CuLiS8Ti4 in F-43m, no. 216; r2SCAN (remark: doubtful); density of states within about 0.4 eV of the Fermi level 0.483 states/eV per atom
K2S3 in Cmc2_1, no. 36, -3% biaxial strain in the (001) plane; r2SCAN+D3(BJ)-ATM; energy relative to the unstrained cell 6.656 meV/atom; mean in-plane stress, positive in tension -1.303 GPa
Cu3MgO4 in Amm2, no. 38; MACE-MPA-0 (machine-learned potential) (remark: without LO-TO splitting); highest zone-center phonon 560 cm-1
C8Ta7Zr in P2/m, no. 10, at 7.5 GPa; LDA; density of states within about 0.4 eV of the Fermi level 0.312 states/eV per atom